formula & symmetry & system & method & remark & result \\
\hline
Ti2ZnGe3 & - & (110) slab, film thickness ~8 Å, plane indexed on the ordered lattice, Mn replacing the outermost Ti atoms & DFT-HSE06 & - & average DOS within approximately ±0.2 eV of the Fermi level 0.312 states/eV per atom; near-EF spin polarization -0.84 %; largest atomic spin magnetic moment 3.969 μ_B \\
(110) Mo8Ru surface & #139 & d_slab = 6.6 Å & DFT-r2SCAN & - & average DOS within approximately ±0.2 eV of the Fermi level 1.124 states/eV per atom \\
HfZr2Ag & - & (110) slab, t ≈ 9 Å, outermost Zr atoms replaced with Nb & DFT-PBEsol & - & average DOS within approximately ±0.2 eV of the Fermi level 1.378 states/eV per atom \\
Mn2Bi3 & - & (0001) slab, around 9 Å in thickness & DFT-r2SCAN & - & average DOS within approximately ±0.2 eV of the Fermi level 0.585 states/eV per atom; near-EF spin polarization -12.36 %; largest atomic spin magnetic moment 4.196 μ_B \\
Hf2Ta3 & C2/m & (001) surface, 14.5 Å film & DFT-HSE06 & - & average DOS within approximately ±0.2 eV of the Fermi level 0.852 states/eV per atom \\
(001) Pt7Ag4 surface & #12 & d_slab = 13.4 Å & DFT-r2SCAN & - & average DOS within approximately ±0.2 eV of the Fermi level 0.795 states/eV per atom \\
(100) SrRhNiGa2 surface & #119 & d_slab = 8.2 Å & vdW-DF3-opt2 & - & average DOS within approximately ±0.2 eV of the Fermi level 0.570 states/eV per atom \\
(010) Ge5Si3C2 surface & #44 & d_slab = 7.3 Å & DFT-PBEsol & - & average DOS within approximately ±0.2 eV of the Fermi level 0.230 states/eV per atom \\
(100) BaCu2Si surface & #59 & d_slab = 12.5 Å & rev-vdW-DF2 & doubtful & average DOS within approximately ±0.2 eV of the Fermi level 0.411 states/eV per atom \\
(100) NpCuPO surface & #129 & d_slab = 7.4 Å & DFT-PBEsol & - & average DOS within approximately ±0.2 eV of the Fermi level 1.632 states/eV per atom; near-EF spin polarization 91.68 %; largest atomic spin magnetic moment 2.736 μ_B \\
(100) Ta5Mo surface & #12 & d_slab = 9.8 Å & DFT-r2SCAN & - & average DOS within approximately ±0.2 eV of the Fermi level 0.892 states/eV per atom \\
(0001) MgPd4Sn2 surface & #166 & d_slab = 21.7 Å & HISS & - & average DOS within approximately ±0.2 eV of the Fermi level 0.342 states/eV per atom \\
(001) Ir8Al surface & #139 & d_slab = 7.7 Å & DFT-r2SCAN & - & average DOS within approximately ±0.2 eV of the Fermi level 1.166 states/eV per atom \\
(100) Pd4Te surface & #43 & d_slab = 9.6 Å & DFT-PBEsol & - & average DOS within approximately ±0.2 eV of the Fermi level 0.771 states/eV per atom \\
ZrAgAl & - & (100) slab, t ≈ 11 Å, outermost Ag atoms replaced with Zn & DFT-PBEsol & - & average DOS within approximately ±0.2 eV of the Fermi level 0.581 states/eV per atom \\
MnCuGa & #189 & - & mBEEF & - & average DOS within approximately ±0.2 eV of the Fermi level 0.474 states/eV per atom; near-EF spin polarization -36.93 %; largest atomic spin magnetic moment 3.769 μ_B \\
ScZr8 & - & (001) slab, around 9 Å in thickness & DFT-PBEsol & - & average DOS within approximately ±0.2 eV of the Fermi level 1.931 states/eV per atom \\
TaNbVW & - & (110) film, about 11 Å thick & DFT-HSE06 & - & average DOS within approximately ±0.2 eV of the Fermi level 0.889 states/eV per atom \\
(110) Co2AgAl3 surface & #123 & d_slab = 4.0 Å & PBEsol+SOC & - & average DOS within approximately ±0.2 eV of the Fermi level 0.824 states/eV per atom; largest atomic spin magnetic moment 0.632 μ_B; maximum absolute local orbital moment 0.064 μ_B \\
(010) SrPt2InSb surface & #11 & d_slab = 4.5 Å & DFT-r2SCAN & - & average DOS within approximately ±0.2 eV of the Fermi level 0.443 states/eV per atom \\
Hf5Ru4Ni & P4/mmm & (110) surface, 9.0 Å film & DFT-r2SCAN & - & average DOS within approximately ±0.2 eV of the Fermi level 0.679 states/eV per atom \\
La2Ir2Pt2P3 & #119 & - & DFT-HSE06 & - & average DOS within approximately ±0.2 eV of the Fermi level 0.253 states/eV per atom \\
(10-10) CoV surface & #194 & d_slab = 8.1 Å & DFT-PBEsol & - & average DOS within approximately ±0.2 eV of the Fermi level 1.440 states/eV per atom; near-EF spin polarization -3.28 %; largest atomic spin magnetic moment 0.934 μ_B \\
(110) Mo2RhNi surface & #47 & d_slab = 8.8 Å & TASK & - & average DOS within approximately ±0.2 eV of the Fermi level 0.890 states/eV per atom \\
(11-20) TiVN surface & #156 & d_slab = 5.8 Å & DFT-r2SCAN & doubtful & average DOS within approximately ±0.2 eV of the Fermi level 0.612 states/eV per atom; near-EF spin polarization 8.89 %; largest atomic spin magnetic moment 1.433 μ_B \\
(111) Ir3Rh surface & #221 & d_slab = 17.6 Å & DFT-r2SCAN & doubtful & average DOS within approximately ±0.2 eV of the Fermi level 1.062 states/eV per atom \\
(100) TaNi5 surface & #12 & d_slab = 7.6 Å & DFT-HSE06 & - & average DOS within approximately ±0.2 eV of the Fermi level 0.433 states/eV per atom \\
LaCoGe2 & - & (001) slab, t ≈ 8 Å, outermost Co atoms replaced with Fe & DFT-r2SCAN & doubtful & average DOS within approximately ±0.2 eV of the Fermi level 0.503 states/eV per atom; near-EF spin polarization 2.14 %; largest atomic spin magnetic moment 2.846 μ_B \\
ZrAg4 & - & (110) film, about 14 Å thick ({210} on the underlying cubic axes), with Au for the outermost Ag & DFT-PBEsol & - & average DOS within approximately ±0.2 eV of the Fermi level 0.430 states/eV per atom \\
(110) MgRhCoSi surface & #216 & d_slab = 4.1 Å & DFT-r2SCAN & - & average DOS within approximately ±0.2 eV of the Fermi level 0.800 states/eV per atom \\
(0001) Mg2Sc3Pd4 surface & #164 & d_slab = 8.7 Å & DFT-PBEsol & - & average DOS within approximately ±0.2 eV of the Fermi level 0.708 states/eV per atom \\
barium disilicide & - & (010) slab, t ≈ 8 Å, outermost Ba atoms replaced with Ca & SCAN+rVV10 & - & average DOS within approximately ±0.2 eV of the Fermi level 0.369 states/eV per atom \\